Calculated properties

PBE run on cubic Sn₃Bi₂ (Pn-3m, No. 224) finished: density = 6.579 g/cm^3, average distance from each atom to its closest neighbor = 3.166 angstrom, unit-cell edge length a = 7.311 angstrom, ⟨d⟩ from the Sn site to its 4 NNs = 3.166 angstrom
LDA run on trigonal BAlN₂ (P3m1, No. 156) finished: density = 3.409 g/cm^3, average distance from each atom to its closest neighbor = 1.629 angstrom, unit-cell edge length a = 2.827 angstrom, cell parameter along the c axis = 4.632 angstrom, ⟨d⟩ from the B site to its 4 NNs = 1.662 angstrom